Crystal  Space group  System  Functional  Remark  E_surf [J/m²]
CdHg₂SeS₂(100) slab  Imm2  -  r²SCAN  -  0.28
WSi₂N₄(10-10) slab  P-6m2  -  r²SCAN  may be polar  4.24
MoCu₃AsSe₃(001) slab  Pma2  -  r²SCAN  -  0.53
Co₂W₃SiC(100) slab  Fd-3m  -  r²SCAN  -  3.39
Th₃Ga₃CsTe₃(0001) slab  P-31m  same facet, different termination  r²SCAN+rVV10  -  0.24
Rh₃CsO₆(301) slab  C2/m  -  r²SCAN  -  0.87
Co₂₀Mn₃B₆(111) slab  Fm-3m  -  r²SCAN  -  2.37
CdK₆As₂Se(0001) slab  R-3m  -  r²SCAN+rVV10  -  0.23
AlCoLa(001) slab  P4/nmm  -  r²SCAN  -  0.44
TaMo  Pm-3m  (210) surface  r²SCAN  -  3.25
LiAuGa2O4  P-3m1  (01-11) surface  r²SCAN  -  1.03
ScTaMnCo3  R3m  (20-25) surface  r²SCAN  -  2.39
BeHg₄Se₅(132) slab  I-4  -  r²SCAN+rVV10  -  0.36
Rb7Ce4GdS12  P2/m  (10-1) surface  r²SCAN+rVV10  -  0.45
In₃Zn₃As₄Te₂(100) slab  P-4m2  -  r²SCAN+rVV10  -  0.64
Ir₂Ta₄N(331) slab  Fd-3m  -  r²SCAN  -  2.71
Al₄Zn₂Au₃Pd₃(116) slab  P4/mmm  -  r²SCAN  -  1.02
RuIr2Sn7  I4/mmm  (211) surface  r²SCAN  -  0.90
Ta₂BC(111) slab  Cmcm  -  PBEsol  -  2.56
Sn₂KI₄Cl(110) slab  Cmcm  -  r²SCAN  -  0.07
Pd₆YLa(100) slab  P4/mmm  -  r²SCAN  -  1.50
GdLiSi₂N₄(011) slab  Pc  -  r²SCAN  -  1.58
W₄TiHf(210) slab  F-43m  -  r²SCAN  -  3.31
Ag₅CsSe₃(111) slab  P4₂/mnm  -  r²SCAN  -  0.36
Pd3B  Cmcm  (111) surface  r²SCAN  -  1.28
GaInAs₂(110) slab  Pna2₁  -  r²SCAN+rVV10  -  0.69
Zn2Be3Te5  P21  (100) surface  r²SCAN  -  0.34
YKCs₂H₆(01-12) slab  R-3m  -  r²SCAN  -  0.17
Ga₂ZrSi(021) slab  Cmcm  -  r²SCAN  -  1.11
GdAgHg6Cd4Te4Se8  P1  (210) surface  r²SCAN+rVV10  -  0.32
MoTc2B  Cmcm  (010) surface, another cut  r²SCAN  -  3.24
V3WRe5Al  I4/mmm  (101) surface  r²SCAN  -  3.47